First-principles data

Calculations on C at the (11-21)[1-100] symmetric tilt grain boundary in hcp Ru (interstitial, 1.19 solute atoms per nm²) with r²SCAN yield a minimum C-Ru distance of 1.94 angstrom, a Bader-analysis charge state of the carbon solute (negative = electrons gained) of -0.87 e and a Δδ_n (normal expansion, relative to clean GB) of 0.06 angstrom.

With r²SCAN, we obtain for interstitial C at the Σ3 (111)[1-10] symmetric tilt grain boundary in CsCl-type RuAl (6.49 solute atoms per nm²) (remark: the solute's site lies off the boundary plane; the solute changed the boundary's structure) a minimum C-Ru distance of 1.97 angstrom, a minimum C-Al distance of 2.01 angstrom, a Bader-analysis charge state of the carbon solute (negative = electrons gained) of -1.51 e and a Δδ_n (normal expansion, relative to clean GB) of 0.39 angstrom.